compound, case, functional, remark, result
amorphous In-Ga-Zn-O (In:Ga:Zn = 2:3:1), "Ga atom (neighbours O at 1.85, 1.86 and 1.86 Å; H at 1.61 Å; nearest metal Ga at 3.08 Å; 1.61 Å from the defect) at an O vacancy holding one H (charge +1; as H on metal; the missing O was bonded to 1 In, 2 Ga and 1 Zn; nearest metals Ga at 2.0 Å, Ga at 2.2 Å, Zn at 2.2 Å, In at 2.6 Å and Ga at 2.9 Å)", LAK on r²SCAN geometries, such values missed their lab check; a learned potential made the glass; includes a lasting rearrangement of the glass, nuclear quadrupole coupling constant C_Q of ⁷¹Ga 22.3 MHz; asymmetry ηQ of the quadrupole coupling tensor 0.47
amorphous In-Ga-Zn-O (In:Ga:Zn = 1:4:1), "Ga atom (bonded to 5 O; 3.45 Å from the defect) at an O vacancy (charge +2; the missing O was bonded to 1 In and 2 Ga; nearest metals In at 2.2 Å, Ga at 2.7 Å, Ga at 2.8 Å, In at 3.3 Å and Ga at 3.5 Å)", LAK on r²SCAN geometries, such values missed their lab check; a learned potential made the glass, nuclear quadrupole coupling constant C_Q of ⁷¹Ga 15.9 MHz
amorphous oxide of Ga and Zn in the atomic ratio 1:5, "Ga atom (bonded to 4 O at 1.83 to 1.89 Å) (the higher in coupling of 2 such), defect-free quenched configuration #2", r²SCAN with semicore states, such values missed their lab check; a learned potential made the glass, nuclear quadrupole coupling constant C_Q of ⁷¹Ga 23.4 MHz
amorphous Ga2O3, "Ga atom (bonded to 5 O at 1.91 to 1.93 Å), defect-free, quenched sample 2", LAK on r²SCAN geometries, such values missed their lab check; a learned potential made the glass, nuclear quadrupole coupling constant C_Q of ⁷¹Ga 14.9 MHz